Formula & Symmetry & System & Theory & Remark & Principal component of A(¹⁷O) with the smallest absolute value [MHz] & ¹⁷O principal hyperfine coupling constant (middle by magnitude) [MHz] & Largest-magnitude principal value of the ¹⁷O hyperfine tensor [MHz] & Core correction A_1c to the ¹⁷O Fermi-contact hyperfine coupling [MHz] \\
\hline
alpha-quartz silica & - & B replacing Si next to an interstitial H atom, charge +1, spin 1/2, about C1 symmetry, nucleus: O with 1 B at 1.37 Å and 1 Si at 1.63 Å, 2.38 Å from the atom with the most spin & hybrid DFT (HSE06) & HSE06, which gave the structure, may spread the hole too far & 1.50 & 2.69 & -10.9 & 3.46 \\
monoclinic hafnia & No. 14 & interstitial Au atom, charge 0, spin 1/2, about C1 symmetry, nucleus: O with 3 Hf at 2.15 to 2.31 Å and 1 Au at 2.17 Å, 2.17 Å from the atom with the most spin & hybrid DFT (HSE06) & this charge is never the stable one & -12.6 & -13.1 & -50.0 & 10.1 \\
alpha-aluminum oxide & - & N replacing O next to an O vacancy defect, charge +2, spin 1/2, about C1 symmetry, nucleus: O with 4 Al at 1.87 to 1.96 Å, 2.57 Å from the atom with the most spin & hybrid DFT (HSE06) & - & -3.49 & -3.61 & -19.8 & 4.05 \\
rutile (titanium dioxide) & - & O vacancy defect next to a Ti vacancy defect, charge -1, spin 1/2, about C1 symmetry, nucleus: O with 3 Ti at 1.89 to 2.07 Å, 2.84 Å from the atom with the most spin & hybrid DFT (HSE06) & this charge is never the stable one & -0.04 & 0.08 & -11.0 & 2.94 \\
HfZrO4 & Pc & Fe on Hf's site, polar orthorhombic phase, Hf and Zr in alternate (001) planes, charge +2, spin 2, about C1 symmetry, nucleus: O with 1 Fe at 1.87 Å, 1 Hf at 2.14 Å and 2 Zr at 2.16 to 2.35 Å, 1.87 Å from the atom with the most spin & hybrid DFT (HSE06) & a lower, rearranged state exists; the ground state is unsure & -3.13 & -4.87 & 7.30 & -2.31 \\
m-zirconium dioxide & - & Zr interstitial, charge +1, spin 1/2, about C1 symmetry, nucleus: O with 4 Zr at 2.13 to 2.26 Å, 4.7 Å from the atom with the most spin & hybrid DFT (HSE06) & - & -2.95 & -3.59 & -10.1 & 1.17 \\
InGaZnO₄ (IGZO) & No. 10 & interstitial N atom, Ga and Zn ordered in rows, charge +1, spin 1, about Cs symmetry, nucleus: O with 1 Zn at 2.00 Å and 3 In at 2.14 to 2.17 Å, 2.84 Å from the atom with the most spin, mean of 2 alike & hybrid DFT (HSE06) & this charge is never the stable one & -1.35 & -2.25 & -7.81 & 1.82 \\